DFT results

With SevenNet-l3i5 (machine-learned potential), we obtain for Sc2PtO2 (space group I4/mmm, #139) (remark: without LO-TO splitting) a top optical phonon of 585 cm-1.
With PBEsol, we obtain for beta-Ga2Se3 an elastic Debye temperature of 234.4 K.
With r²SCAN, we obtain for ZrSnO4 (space group Cmmm, #65) a volume of 12.6 Å³/atom.
Calculations on ordered Hf0.5Ti0.5WO4 (space group Cmmm, #65) (with the lattice vectors of HfZr2TiO8) with PBEsol yield a density of states within about 0.4 eV of the Fermi level of 0.514 states/eV per atom.
Calculations on TiSn2Se6 (space group C2/m, #12) (-3.6% strain along the [010] axis, no transverse cell relaxation) with rVV10 yield a density of states within about 0.2 eV of the Fermi level of 0.360 states/eV per atom, an energy relative to the unstrained cell of 9.360 meV/atom and a uniaxial stress, positive in tension of -3.252 GPa.
Calculations on W8AlB3 (space group P422, #89) with HSE06 yield a calculated band gap of 0.00 eV.
With PBEsol, we obtain for ZnCd4S2Se3 (space group Imm2) a volume of 25.5 Å³/atom.
Calculations on ordered MgSn0.5Si0.5N2 (space group I-42m, #121) (P = 20 GPa) with PBE0 yield a calculated smallest direct gap of 4.638 eV.
Calculations on Nb2AlN (space group P63/mmc, #194) with r2SCAN-L yield a volume of 14.0 Å³/atom.
Calculations on MgGa2Se4 (space group P-42m, #111) with SOGGA (remark: doubtful) yield a hole mass (harmonic mean over directions) of 0.789 m_e.
Calculations on hexagonal InGaO3 (sheared by +1.5% between the [0001] and [11-20] axes) with PBEsol yield a calculated band gap of 1.50 eV. In the lab, unstrained InGaO3 (β-Ga2O3 type, C2/m) shows a band gap of 3.3 eV (approximate).
Calculations on InSbV2O8 (space group P2) (on the lattice of BiSbV2O8) with HSE06 yield a lowest optical phonon at the zone centre (negative if imaginary) of -114.5 cm⁻¹.
Calculations on ordered Ba0.5Sr0.25Ca0.25CO3 (space group Pm, #6) with r²SCAN yield a highest zone-centre vibration of the computed cell of 1528 cm⁻¹ and an energy of mixing from BaCaC2O6 and BaSrC2O6 in the P21/m structure of 3.539 meV/atom.
With PBEsol, we obtain for GaAlBP3 (space group P3m1, #156) (ε_biax = +0.75% in the (0001) plane) a volume of 17.5 Å³/atom.
Calculations on Nb2MoIn9 (space group Fmmm) with PBEsol yield a bulk modulus of 106 GPa.
With PBEsol, we obtain for Cu2SnTe3 (space group Imm2, #44) (P = 4.5 GPa) (remark: without LO-TO splitting) a top optical phonon of 218 cm-1.
With PBEsol+D3(BJ), we obtain for Se5S3 (space group P1) (remark: doubtful: it relaxed to a cell whose proportions differ from the given one's by over 8%) an energy of formation of 0.04 eV/atom.
Calculations on Hf4C2AsSe (space group P-6m2) with r2SCAN+SOC yield a volume of 15.8 Å³/atom.
Calculations on RaSnO3 (space group Pm-3m, #221) with r2SCAN+D3(BJ)-ATM yield a lowest optical phonon at the zone centre (negative if imaginary) of 131.5 cm⁻¹, a mean electronic relative permittivity of 4.628, a long-wavelength refractive index (mean over directions) of 2.151 and a birefringence (extraordinary less ordinary index) of 0.000.
Calculations on LuOsSi3 (space group I4mm) (on the lattice of LaOsSi3) with optB86b-vdW yield a density of states within about 0.2 eV of the Fermi level of 0.366 states/eV per atom.
With r²SCAN, we obtain for Hf2RuCu (space group Fm-3m) (-0.8% uniaxial strain along [110]) (remark: without LO-TO splitting) a top optical phonon of 165 cm-1.
Calculations on CoCuPt8 (space group Cmmm, #65) with r²SCAN (remark: without LO-TO splitting) yield a top optical phonon of 228 cm-1.
Calculations on Pb3CaTe4 (space group Cmmm, #65) with PBEsol yield a volume of 33.1 Å³/atom.
With PET-MAD-S 1.6 (machine-learned potential), we obtain for GaAlAsSb (space group P3m1) a shear modulus (Hill average) of 34.75 GPa, a Young's modulus (Hill average) of 86.95 GPa, an elastic constant C11 of 108.9 GPa, an elastic constant C12 of 35.27 GPa, an elastic constant C13 of 28.48 GPa and an elastic constant C33 of 122.0 GPa.